{"formula": "BaIn₄Bi₂", "sg": "P4₂/mnm", "case": "(001)-oriented surface, slab thickness = 8.0 Å", "xc": "DFT-r2SCAN", "mean distance to the nearest neighbour [Å]": 3.209, "distance between the film's outermost nuclei [Å]": 5.520, "shortest distance between two atoms [Å]": 3.032}
{"formula": "zinc-blende indium(III) arsenide", "sg": "F4̄3m", "case": "neutral Hᵢ center, 32-atom supercell, As-rich conditions", "xc": "DFT-r2SCAN", "remark": "doubtful", "formation energy [eV]": 1.4}
{"formula": "Sc₄HfPd₅", "sg": "P4/mmm", "case": "(101)-oriented surface, slab thickness = 12.8 Å", "xc": "vdW-DF", "density of states within about 0.2 eV of the Fermi level [states/eV per atom]": 0.790}
{"formula": "HfTi₂C₂N", "sg": "I4mm", "case": "(110)-oriented surface, slab thickness = 4.4 Å", "xc": "HSE03+SOC", "calculated band gap [eV]": 0.0}
{"formula": "Hg3Zn2Se2Te3", "sg": "Cm", "xc": "Stillinger-Weber (force field)", "lowest optical phonon at the zone centre (negative if imaginary) [cm⁻¹]": 42.38}
{"formula": "CaMg₄Ir", "sg": "Pmma", "case": "neutral Ca_{Ir} center, 24-site supercell, all Δμ = 0 relative to the elemental phases", "xc": "DFT-PBEsol", "formation energy [eV]": 2.9}
{"formula": "Au₄In₄Bi₃Sb", "sg": "Cm", "xc": "EV93", "density of states within about 0.4 eV of the Fermi level [states/eV per atom]": 0.409}
{"formula": "Pt6Cu5Al", "sg": "Cmmm", "case": "(010) surface, 5.9 Å film", "xc": "DFT-HSE06", "work function [eV]": 5.0}
{"formula": "Ni2GeO4", "sg": "Fd-3m", "case": "Br substituting for O, 1 in 16", "xc": "DFT-HSE06", "calculated widest gap near the Fermi level [eV]": 0.841, "calculated gap between filled and empty levels [eV]": 0.686, "net spin moment of the cell [μB]": 15, "largest spin moment on one atom [μB]": 1.713}
{"formula": "TiMoPd6", "sg": "Pmm2", "xc": "rMS-RPBEl", "density of states within about 0.4 eV of the Fermi level [states/eV per atom]": 0.649}
{"formula": "CsGaBiH", "sg": "P3m1", "case": "(112̄0)-oriented surface, slab thickness = 11.3 Å", "xc": "DFT-HSE06", "calculated band gap [eV]": 1.7}
{"formula": "Rb2Na3Br5", "sg": "C2/m", "xc": "PET-OMat-S (machine-learned potential)", "remark": "without LO-TO splitting", "highest zone-center phonon frequency [cm-1]": 176}
{"formula": "Cs2TeOF4", "sg": "Cmcm", "case": "Sb substituting for Te, 1 in 4", "xc": "DFT-HSE06", "calculated widest gap near the Fermi level [eV]": 3.052, "calculated gap between filled and empty levels [eV]": 2.142, "net spin moment of the cell [μB]": 1, "largest spin moment on one atom [μB]": 0.129}
{"formula": "ordered Cd₀.₈Zn₀.₂S₀.₂Te₀.₈", "sg": "Cm", "case": "neutral V_{Te} center (site 2 of 4), 30-site supercell, all Δμ = 0 relative to the elemental phases", "xc": "vdW-DF2", "remark": "doubtful: it includes the strain energy of another functional's geometry", "formation energy [eV]": 0.9}
{"formula": "SrHgO2", "case": "(11-20) film, about 12 Å thick", "xc": "HSEsol", "calculated band gap [eV]": 3.5}
{"formula": "CaLa₄Au₅", "sg": "P4/mmm", "case": "(101)-oriented surface, slab thickness = 10.8 Å", "xc": "DFT (LDA)", "calculated band gap [eV]": 0.0}
{"formula": "Zr₂NiZn₃", "case": "(101̄0) slab, ~9 Å thick, indexed on the ordered crystal's axes, outermost Zn replaced by Ag", "xc": "HSE12", "density of states within about 0.2 eV of the Fermi level [states/eV per atom]": 0.421, "spin polarisation near the Fermi level [%]": 10.05, "largest spin moment on one atom [μB]": 0.857}
{"formula": "MgVO₃", "sg": "Cmcm", "case": "Pd_{Mg} center, 1-in-6 replacement", "xc": "SOGGA", "net spin moment of the cell [μB]": 4, "largest spin moment on one atom [μB]": 0.878}
{"formula": "ordered Cd₀.₄Hg₀.₆Se₀.₄Te₀.₆", "sg": "Cm", "case": "neutral Se_{Te} center (next to 1 Cd and 3 Hg), 30-site supercell, all Δμ = 0 relative to the elemental phases", "xc": "DFT (LDA)", "remark": "doubtful: it includes the strain energy of another functional's geometry", "formation energy [eV]": 0.0}
{"formula": "Rb2CdZn2S4", "sg": "C2/m", "case": "neutral Cd vacancy, 36-atom cell, from the pure elements", "xc": "DFT-PBEsol", "formation energy [eV]": 3.2}
{"formula": "Ca3Pd2Sn3", "sg": "C2/m", "case": "(010) surface, 4.6 Å film", "xc": "HSE12s", "remark": "doubtful: it includes the strain energy of another functional's geometry", "surface energy [J/m2]": 1.0}
{"formula": "Hf₂Zn₂Ga", "sg": "P4/mbm", "case": "Hg_{Ga} center, 1-in-6 replacement", "xc": "DFT-r2SCAN", "density of states within about 0.4 eV of the Fermi level [states/eV per atom]": 0.404}
{"formula": "ordered CdS₀.₆Te₀.₄", "sg": "Imm2", "case": "(100)-oriented surface, slab thickness = 6.5 Å", "xc": "DFT-r2SCAN", "ionization energy [eV]": 5.9}
{"formula": "SrAg₂SbAs", "sg": "P4/nmm", "case": "(100)-oriented surface, slab thickness = 9.2 Å", "xc": "PET-MAD-S 1.6 (machine-learned potential)", "surface energy [J/m2]": 0.6}